formula	symmetry	case	functional	remark	result
amorphous In-Ga-Zn-O (In:Ga:Zn = 3:1:2)	-	O atom (bonded to 2 In, 1 Ga and 1 Zn; 2.83 Å from the defect) at interstitial H (charge -1; as a hydroxyl; nearest metals Ga at 2.3 Å, In at 2.6 Å, In at 2.8 Å, In at 2.8 Å and Ga at 3.0 Å)	DFT (r2SCAN)	such values missed their lab check; a learned potential made the glass; it may ionize in a larger cell; metals trap two of the electrons, and in HSE06 such forms are almost never as stable as charge +1	¹⁷O quadrupolar coupling constant C_Q 2.86 MHz; quadrupolar asymmetry 0.52
surface reaction BH3* → BH2* + H* over Ir(111) in the presence of 3.1 adsorbed acac groups per nm²	-	1.61 nm² cell, acac: acetylacetonate	harmonic transition-state theory on rev-vdW-DF2	this method missed its lab check on clean surfaces' barriers; the layer has a lower arrangement that the search missed; the search may have missed a lower arrangement of the layer; any barrier to entering the layer is left out; no saddle was found on the path; further bonds break past the saddle	log10 of the reactive uptake coefficient at 300 °C, excluding site blocking by the layer 0.0
CH2CNH* on Co/Si-terminated CoSi2(110)	-	-	optB88-vdW//rev-vdW-DF2	the same calculation in rev-vdW-DF2 missed its lab check	adsorption energy, with more negative values meaning stronger binding -2.43 eV; ΔEf (vs. CH4(g), NH3(g), H2(g)) 1.81 eV
B4 zinc monoxide	-	Zn-site Rh, charge q = 0, 2S = 3, n_def = 1×10²⁰ cm⁻³, direction-averaged	r²SCAN + T-matrix and Boltzmann transport	this method missed its lab check; leaves out scattering by the defect's spin or reorientation	phonon thermal conductivity degradation (T = 300 K) 35 %; increase in thermal resistivity at 300 K 11 m K/kW
reaction HfCp2Cl2* → HfCp2Cl* + Cl* on Hf/N-terminated HfN(100)	-	-	optB88-vdW//rev-vdW-DF2	the same calculation in rev-vdW-DF2 missed its lab check; the saddle has no imaginary mode on a rigid slab	forward barrier Ea,fwd, referenced to the adsorbed reactant 0.61 eV; apparent activation barrier, referenced to the gas-phase reactant -1.38 eV
monoclinic ZrO2	P21/c	Ga on Zr's site, charge 0, spin 1/2, about C1 symmetry, nucleus: Zr with 7 O at 2.05 to 2.29 Å, 2.29 Å from the atom with the most spin	DD-PBE0 on HSE06 geometries	a lower, rearranged state exists; the isotropic part is numerically unsure by about 3 MHz; the isotropic part lacks core polarization	⁹¹Zr isotropic hyperfine coupling constant 8.66 MHz
amorphous-phase Nb2O5	-	reaction Nb-O + NH3 → Nb-NH2 + H-O of one molecule with one Nb-O bond, representative scissile bond of 2.05 Å, attacked Nb center 7-fold coordinated by O, departing O 2-fold by Nb with a bond angle of 110°	r²SCAN+rVV10	this method missed its lab check on reaction energies; a learned potential made the glass; other bonds change too; the search is unsure in glasses with a metal; the attacked bond doesn't fully break	reaction energy ΔE referenced to the isolated molecule and the bare glass, negative if favorable 0.17 eV
amorphous In-Ga-Zn-O (In:Ga:Zn = 1:4:1)	-	O atom (bonded to 1 In, 1 Ga and 1 Zn; 2.74 Å from the defect) at interstitial H (charge -1; as H on metal; nearest metals Zn at 1.7 Å, Zn at 1.7 Å, Ga at 2.6 Å, Ga at 3.1 Å and In at 3.3 Å)	HSE06 on r²SCAN geometries	such values missed their lab check; a learned potential made the glass; usually not the lowest form at this charge	¹⁷O quadrupolar coupling constant C_Q 5.53 MHz